{"compound": "Hf₂MoB₆", "space_group": "P6/mmm, no. 191", "method": "r2SCAN meta-GGA", "unscreened Drude plasma frequency ħω_p [eV]": 5.95, "lowest bare plasma energy over all polarisations [eV]": 5.77, "lowest plasmon energy ħω_pl [eV]": 22.30, "plasmonic figure of merit −ε′/ε″ at 633 nm": 0.17, "total solar absorptance of an opaque surface [%]": 39, "T_vis of a 10 nm film [%]": 32}